{"compound": "zincblende InP", "space_group": "F-43m", "method": "r²SCAN+rVV10", "CBM effective mass [m_e]": 0.09, "experiment": "electron mass 0.077 m_e (zincblende, 300 K)"}